Calculated properties

cubic RuSi [F-43m, No. 216] was studied in RPA@r2SCAN, where its formation energy equals 0.48 eV/atom. As measured, RuSi (phase not stated) has a formation enthalpy of -84.098 kJ/mol, or -0.43581 eV/atom. Within BLYP, Hf4NiCu [P4/mmm] (remark: doubtful: it includes the strain energy of another functional's geometry) is found to have a formation energy of -0.25 eV/atom. trigonal CrAg2O2 [P-3m1, No. 164] was studied in PBEsol, where its formation energy equals -1.10 eV/atom. Within mBEEF, rhombohedral Sn2SeS3 [R-3m, No. 166] is found to have a formation energy of -0.40 eV/atom.